Simulation summary

GaAs, pair made of Sn replacing Ga and Si replacing As
functional: HSE06
association energy (positive if bound) for p-type limit, EF = Ev: 0.54 eV
association energy (positive if bound) for EF = Ev + Eg/2: 0.54 eV
association energy (positive if bound) for n-type limit, EF = Ec: 0.54 eV
association energy (positive if bound) for neutral pair from neutral constituents: 1.89 eV

monoclinic HfO2 (space group P2_1/c), pair made of a Li interstitial and the Hf vacancy
functional: HSE06
remark: the host may rearrange around v_Hf–Li_i(+1); the host may rearrange around v_Hf(0)
association energy (positive if bound) for V(Hf)⁰ + Li(i)⁺ → (V(Hf)-Li(i))⁺: 2.09 eV

Si, pair made of a substitutional Sn atom and a substitutional Au atom
functional: r²SCAN
association energy (positive if bound) for Au(Si)⁺ + Sn(Si)⁰ → (Au(Si)-Sn(Si))⁺: 0.33 eV
association energy (positive if bound) for Au(Si)⁰ + Sn(Si)⁰ → (Au(Si)-Sn(Si))⁰: 0.22 eV
association energy (positive if bound) for Au(Si)⁻ + Sn(Si)⁰ → (Au(Si)-Sn(Si))⁻: 0.17 eV

β-Ga2O3 (space group C2/m), C on O's site next to C on O's site
functional: PBE0
remark: C_O–C_O(+4) may not be converged; the host may rearrange around C_O–C_O(+4)
association energy (positive if bound) for C(O)⁰ + C(O)⁴⁺ → (C(O)-C(O))⁴⁺: 2.07 eV

Si2N2O (space group Cmc2_1), pair made of O on the N site and O on the N site
functional: HSE06
association energy (positive if bound) for O(N)⁺ + O(N)⁺ → (O(N)-O(N))²⁺: -0.86 eV
association energy (positive if bound) for O(N)⁻ + O(N)⁻ → (O(N)-O(N))²⁻: 0.61 eV

4H-SiC, pair made of an O interstitial and a N interstitial
functional: HSE06
remark: N_i–O_i can rearrange into a lower defect; the host may rearrange around N_i–O_i(+1); N_i can rearrange into a lower defect
association energy (positive if bound) for EF = Ev + Eg/2: 1.54 eV

GaN, pair made of P replacing N and Li replacing Ga
functional: HSE06
remark: Li_Ga–P_N(+4) can rearrange into a lower defect; Li_Ga–P_N(+4) has rearranged away from the named sites; Li_Ga–P_N can rearrange into a lower defect
association energy (positive if bound) for p-type limit, EF = Ev: 4.45 eV

monoclinic ZrO2 (space group P2_1/c), pair made of the O vacancy and N replacing O
functional: HSE06
association energy (positive if bound) for N(O)²⁺ + V(O)²⁺ → (N(O)-V(O))⁴⁺: -0.30 eV
association energy (positive if bound) for N(O)⁻ + V(O)²⁺ → (N(O)-V(O))⁺: 0.80 eV
association energy (positive if bound) for N(O)⁻ + V(O)⁺ → (N(O)-V(O))⁰: 0.47 eV
association energy (positive if bound) for N(O)⁻ + V(O)⁰ → (N(O)-V(O))⁻: 0.14 eV

α-quartz SiO2, pair made of the O vacancy and S replacing O
functional: r²SCAN
remark: S_O–v_O(+2) has rearranged away from the named sites; S_O–v_O(+2) may not be converged
association energy (positive if bound) for S(O)⁰ + V(O)²⁺ → (S(O)-V(O))²⁺: 0.81 eV

AlN, pair made of Zr replacing Al and Ca replacing Al
functional: HSE06
association energy (positive if bound) for Ca(Al)⁺ + Zr(Al)⁺ → (Ca(Al)-Zr(Al))²⁺: -0.11 eV
association energy (positive if bound) for Ca(Al)⁰ + Zr(Al)⁺ → (Ca(Al)-Zr(Al))⁺: 0.22 eV
association energy (positive if bound) for Ca(Al)⁻ + Zr(Al)⁺ → (Ca(Al)-Zr(Al))⁰: 0.61 eV
association energy (positive if bound) for Ca(Al)⁻ + Zr(Al)⁰ → (Ca(Al)-Zr(Al))⁻: 0.11 eV

GaP, pair made of the P vacancy and O replacing P
functional: HSE06
remark: O_P–v_P(-2) can rearrange into a lower defect; O_P–v_P can rearrange into a lower defect; v_P can rearrange into a lower defect
association energy (positive if bound) for O(P)⁻ + V(P)⁻ → (O(P)-V(P))²⁻: 0.66 eV

sapphire (Al2O3), pair made of Mg replacing Al and Mg replacing Al
functional: HSE06
association energy (positive if bound) for EF = Ev + Eg/2: -0.48 eV
association energy (positive if bound) for n-type limit, EF = Ec: -0.48 eV
association energy (positive if bound) for neutral pair from neutral constituents: 0.31 eV